First-principles data

formula; space group; system; method; remark; result
monoclinic GeSi5C5Sn; Pm, no. 6; substitutional P impurity at the Sn site, 1 in 4; r²SCAN; -; substitution energy -0.71 eV
trigonal InAuNiSn; P3m1, no. 156; neutral Sn vacancy (site 2 of 3), 36-atom cell, from the pure elements; HSE; doubtful: it includes the strain energy of another functional's geometry; energy of formation 1.85 eV
rhombohedral Sc2SnAs; R-3m, no. 166; -; HISS; -; DOS within ~0.4 eV of E_F 0.275 states/eV per atom
cubic Na16Ba6N; Im-3m, no. 229; neutral antisite Ba on the Na sublattice (6-fold site), 46-atom cell; r²SCAN; -; DOS within ~0.4 eV of E_F 0.764 states/eV per atom
hexagonal ordered In0.25Al0.75Te; P63mc, no. 186; substitutional Bi impurity at the Te site (site 1 of 4), 1 in 24; r2SCAN+D4; doubtful: the moment doesn't fit the electron count, so bands are partly filled on this k-mesh; "net spin magnetisation per cell 0.556 Bohr magnetons; highest spin moment of any atom 0.085 Bohr magnetons"
tetragonal CaHfNi2; P4/mmm, no. 123; substitutional Cd impurity at the Ca site, 12.5% Cd; optPBE-vdW; -; DOS within ~0.4 eV of E_F 0.637 states/eV per atom
rhombohedral NiAgCu5(11-20); R3m, no. 160; 3.9 Å film; GGA-PBEsol; -; vacuum work function 4.52 eV
tetragonal Ag2CuSnSe4(100); I-4, no. 82; 8.8 Å film; r²SCAN; -; "average nearest-neighbor distance 2.468 Å; film thickness (nucleus to nucleus) 9.225 Å; minimum atomic pair distance r_min 2.370 Å"